Simulation summary

Task: estimate the r2SCAN+rVV10 result for ordered Cd0.5Zn0.5SiSb2 [I-4, No. 82].
Answer: electron effective mass m* 0.18 m_0

Task: estimate the r2SCAN+rVV10 result for AgTmS2 [Pmma, No. 51] (remark: 4f levels left out).
Answer: calculated minimum direct band gap 2.26 eV

Task: estimate the r2SCAN+rVV10 result for CuMgGe [Pnma, No. 62].
Answer: magnetization M 0.00 μB per atom

Task: estimate the r2SCAN result for GaNdSb2 [I-42d, No. 122] (remark: 4f levels left out).
Answer: calculated bandgap 0.00 eV

Q: What does r2SCAN give for HfGeTe [P4/nmm, No. 129]?
A: The ρph(300 K) along the best-conducting direction (r2SCAN) is 19.96 uOhm cm.

Q: What does HSE06 give for P2O3S2 [Pnn2, No. 34]?
A: The calculated bandgap is 5.72 eV.

Task: estimate the r2SCAN result for BiIn2AgBa [I4mm, No. 107].
Answer: magnetization M 0.00 μB per atom

Task: estimate the r2SCAN+rVV10 result for LiPH2 [Imm2].
Answer: calculated minimum direct band gap 3.25 eV